Computed values

Crystal, Symmetry, Case, Method, Calculated band gap [eV]
Al5P2AsSb2, Imm2, "(100) surface, 6.1 Å film", HISS+SOC, 0.89